Compound	Symmetry	System	Theory	Shortest interatomic distance to Re at the core [Å]	net charge of Re at the dislocation core from Löwdin population analysis [e]	Distance r from the core center, most stable site [Å]	Excess Voronoi volume of the lowest-energy site, evaluated in the undecorated dislocation core [%]
Mo	Im-3m	Re on Mo's site at the 1/2⟨111⟩ screw dislocation, Burgers vector 1/2⟨111⟩, line along ⟨111⟩, one defect per 8.1 Å of line	DFT (PBEsol)	2.63	0.15	1.6	3.3